Calculated properties

scalar-relativistic r2SCAN run on isolated Cl⁰–Kr⁰ atom pair, best candidate found for the electronic ground state finished: highest occupied orbital energy (1.8 Å apart) = -3.39 eV, highest occupied orbital energy (2 Å apart) = -4.99 eV, highest occupied orbital energy (2.2 Å apart) = -6.36 eV, highest occupied orbital energy (2.4 Å apart) = -7.43 eV, highest occupied orbital energy (2.6 Å apart) = -7.79 eV, highest occupied orbital energy (2.8 Å apart) = -7.94 eV
RPBE//rev-vdW-DF2 run on the reaction NbI* + H* → Nb* + HI* on Si-terminated NbSi2(10-12) (remark: this method puts whole depositions too far uphill; the surface itself rearranges) finished: reaction energy (each species adsorbed separately) = 2.50 eV